[DFT (r2SCAN)] Ni2RhPtGe2 (P4mm): shear modulus = 60.9 GPa, Young's modulus = 166 GPa, Poisson ratio = 0.37, density = 11.7 g/cm³, hydrostatic bulk modulus = 207 GPa, universal anisotropy index = 0.57
[DFT (r2SCAN)] strontium silver aluminum sulfide SrAg2AlS4 (I222, No. 23): electrons per atom (filled shells, Ag 4d) = 9.7, band centre from the Fermi level (filled shells, Ag 4d) = -3.89 eV, electrons per atom (filled shells, Al 3p) = 1.7, electrons per atom (filled shells, S 3p) = 4.9, band centre from the Fermi level (filled shells, S 3p) = -2.77 eV
[r2SCAN shifted to the HSE06 gap + spin-orbit coupling] sodium strontium bismuth oxide NaSr2BiO (P4/mmm, No. 123): theoretical onset above band gap = 0.13 eV, onset of direct absorption at 10 per μm = 1.99 eV, direct absorption at 589 nm = 13 per μm, efficiency of an ideal solar cell 0.5 μm thick by direct absorption = 11.5 %
[DFT (r2SCAN)] tantalum ruthenium boride TaRuB (Pmma, No. 51) (remark: metallic, and in good metals electrons carry most of the heat): bulk over shear modulus = 1.98, longitudinal sound speed = 6.20 km/s, transverse sound speed = 3.40 km/s, mean sound speed = 3.79 km/s, Debye temperature = 492 K, minimum lattice thermal conductivity = 1.4 W/(m K)
[r2SCAN+rVV10] yttrium tin bismuth telluride Y8SnBi3Te4 (R-3m, No. 166): theoretical band gap = 0.00 eV
[r2SCAN+rVV10] magnesium aluminum selenide MgAl2Se4 (I-4, No. 82): electron mass (in the ab plane) = 0.35 m_e, electron mass (along c) = 0.65 m_e
[DFT (r2SCAN)] intermetallic Sc2MgIn (Pmmm, No. 47): resistivity times mean free path along worst axis = 24.7 ×10⁻¹⁶ Ω m²
[DFT (r2SCAN)] hafnium tin boride Hf2SnB (P63/mmc, No. 194): formation energy = -0.64 eV per atom